DFT results

The band of the antisymmetric C-H stretch of CH2 bonded to C and N (the lower in wavenumber of 2 such; one mode per cell) at the reacting site before the step (O)2Hf(NEtMe)2* + H2O → (O)2Hf(NEtMe)(OH)* + HNEtMe (earlier: Hf(NEtMe)4 binds at O-H and loses NEtMe as HNEtMe, then the grafted group loses NEtMe as HNEtMe to another O-H) on a-SiO₂ (4.1 OH/nm²) (lateral cell size 1.5 nm²) was studied in r2SCAN+rVV10 (remark: such values missed their lab check in r2SCAN+rVV10; one small patch, and a learned potential made the glass), where its harm. freq. equals 2945 cm⁻¹, its anharmonic vibrational frequency in the Morse approximation equals 2806 cm⁻¹ and its harmonic frequency with H replaced by D equals 2185 cm⁻¹.